BaPt5In2 (P-3m1) by r2SCAN → atomic volume 21.3 Å3/atom
Mg3CrN4 (Pmn21) by r2SCAN → formation energy per atom -0.88 eV atom⁻¹
NbWS5 (Pmn21) by r2SCAN+rVV10 → formation energy per atom -0.92 eV atom⁻¹
Ca2Cu2Te3 (R-3m) by HSE06 → calculated band-gap energy 1.92 eV
NiTe7O15 (P1) by r2SCAN+rVV10 → B_0 33 GPa
WCoBe (Imma), double counting: fixed, bands: r2scan, kelvin: 600 by r2SCAN+DMFT at 600 K with a fixed double counting → relative DMFT spectral weight of the magnetic ions at the poorer gap edge (taken as 0 for no gap or a gap set by a wide band) 0.00 %
AgGa2As (P3) by r2SCAN+rVV10 → magnetic moment per atom 0.00 Bohr magnetons per atom
MoAl5 (P6322) by r2SCAN → formation energy per atom -0.27 eV atom⁻¹
Mg2SiO4 (R-3) by r2SCAN → magnetic moment per atom 0.00 Bohr magnetons per atom
Fe2TeI3 (P3m1) by HSE06 → calculated band-gap energy 1.50 eV
LaYMn2As2Te2 (Pmm2), (1 0 1) surface by r2SCAN+rVV10 → surface energy σ 0.90 J/m^2
CoNb8N9 (P-6m2) by r2SCAN → ρ 7.60 g/cm^3, cohesive energy of the solid 6.70 eV atom⁻¹, D(E_F) 0.178 per eV per atom
V2Mn2C3 (R-3m) by r2SCAN → calculated band-gap energy 0.00 eV
Gd2RuO5 (C2/m) by r2SCAN+rVV10 → atomic volume 13.5 Å3/atom
Sc2FeRh (Fm-3m) by r2SCAN → atomic volume 16.1 Å3/atom
Zn2ZrS4 (Pnnm) by r2SCAN+rVV10 → calculated minimum direct band gap 1.30 eV
Be4SiN4 (P2/m) by HSE06 → calculated minimum direct band gap 5.78 eV
BiSb2S5 (C2/m) by HSE06+D3 → formation energy per atom -0.27 eV atom⁻¹
ErNi2ScO5 (Pmc21) by r2SCAN+U → ρ 5.98 g/cm^3, formation energy with respect to competing phases 310 meV/atom
GdNi2O4 (Fd-3m), (2 1 0) surface by r2SCAN → surface energy σ 1.34 J/m^2
Sr2IrO4 (I41/acd) by r2SCAN → critical shear strain γ_c at peak stress 28 %, theoretical shear strength of the (001) planes in the a direction 12.4 GPa
Ca3LaGaSb4 (Immm) by r2SCAN → atomic volume 31.5 Å3/atom
MnVBO4 (Pnma) by HSE06 → calculated minimum direct band gap 2.52 eV, ρ 4.54 g/cm^3, formation energy with respect to competing phases 59 meV/atom
LiCa2NiN2 (P42/mnm), (1 0 1) surface by r2SCAN → surface energy σ 1.05 J/m^2
Sr3O(O2)3 (P63/mcm) by r2SCAN → atomic volume 15.3 Å3/atom
CuPI5 (Pnnm) by r2SCAN+rVV10 → atomic volume 37.3 Å3/atom
hexagonal Ge2Sb2Te5 by r2SCAN+D4 → atomic volume 31.5 Å3/atom
Ti3MnFe2N (Fd-3m) by PBEsol → magnetic moment per atom 0.25 Bohr magnetons per atom
TiSbSe3 (Pnma) by r2SCAN+rVV10 → atomic volume 24.5 Å3/atom
TiCrCuAl (F-43m) by PBEsol → B_0 154 GPa
spinel Mn2TiO4 (Fd-3m) by r2SCAN+U → magnetic moment per atom 0.00 Bohr magnetons per atom; vs experiment: saturation moment per atom 0.071 μB (β)
Zr2Fe (I4/mcm), nonmagnetic calculation by r2SCAN → ρ 7.10 g/cm^3, cohesive energy of the solid 5.30 eV atom⁻¹, D(E_F) 0.791 per eV per atom